Calculated properties

## SnHfSi2O8 (I-4m2)
DFT (LDA) results
remark: doubtful: it includes the strain energy of another functional's geometry
formation energy: -3.06 eV per atom

## In2EuSiGe (I4mm)
SevenNet-0 (machine-learned potential) results
formation energy: -0.22 eV per atom

## AlGa2PAs2 (C2)
DFT-PBEsol results
formation energy: -0.38 eV per atom

## Ni12PtFeMn2 (Pmmm)
MACE-MPA-0 (machine-learned potential) results
formation energy: -0.09 eV per atom

## Cd6S3Se2Te (Cm)
DFT (LDA) results
formation energy: -0.55 eV per atom

## ordered Mg0.25Zn0.75O (Cm), Cm ordering, 46% unlike pairs
DFT-PBE results
formation energy: -1.75 eV per atom

## SrMgHfPbO6 (Pmm2)
SevenNet-0+D3(BJ) (machine-learned potential) results
formation energy: -2.37 eV per atom

## Al3CuPtRh (Pmmm)
DFT-PBE results
remark: doubtful: it includes the strain energy of another functional's geometry
formation energy: -0.43 eV per atom

## Bi4P (I4/mmm)
DFT-PBE results
formation energy: 0.25 eV per atom

## TiCuLi2NaSe4 (P-42m)
DFT-PBE results
formation energy: -1.05 eV per atom

## TiVCN (P4/mmm)
DFT (LDA) results
formation energy: -1.27 eV per atom

## Ti3TaN4 (P-3m1)
DFT-PBE results
formation energy: -1.33 eV per atom